{"formula": "amorphous SiO2 with 4.1 OH per nm²", "case": "etch step (*O)2SiF2 + HCOOH(g) → (*O)SiF2(OCHO) + *OH (HCOOH breaking the Si-O back bond; once the site has reacted with 1 HF), at the Si that starts bonded to F at 1.57, F at 1.58, O at 1.60 and O at 1.61 Å, whose 1.61 Å bond breaks, 1.45 nm² cell", "xc": "transition-state theory on HSE06-D3(BJ)//r2SCAN+rVV10", "remark": "r2SCAN+rVV10 missed its lab check on barriers; one patch of a glass that a learned potential made; one site of one small amorphous model; the surface is metastable, as it has a lower form", "log₁₀[r(1 Torr, 25 °C)/s⁻¹] for reaction from the gas phase (r per free site)": -4.2, "log₁₀[r(1 Torr, 250 °C)/s⁻¹] for reaction from the gas phase (r per free site)": -2.0, "log₁₀[r(1 Torr, 600 °C)/s⁻¹] for reaction from the gas phase (r per free site)": -0.7, "common logarithm of the rate coefficient in s⁻¹ for crossing the barrier from the adsorbed state at 25 °C": -3.3, "common logarithm of the rate coefficient in s⁻¹ for crossing the barrier from the adsorbed state at 250 °C": 3.3, "common logarithm of the rate coefficient in s⁻¹ for crossing the barrier from the adsorbed state at 600 °C": 6.8}
{"formula": "Si(111), with one H on each top Si atom", "case": "etch step (*Si)SiBr3 + H2O(g) → *SiH + SiBr3(OH)(g) (H2O breaking the last Si-Si back bond), 1.15 nm² cell", "xc": "transition-state theory on RPBE//r2SCAN+rVV10", "remark": "r2SCAN+rVV10 missed its lab check on barriers", "log₁₀[r(1 Torr, 25 °C)/s⁻¹] for reaction from the gas phase (r per free site)": -27.5, "log₁₀[r(1 Torr, 250 °C)/s⁻¹] for reaction from the gas phase (r per free site)": -14.7, "log₁₀[r(1 Torr, 600 °C)/s⁻¹] for reaction from the gas phase (r per free site)": -7.8}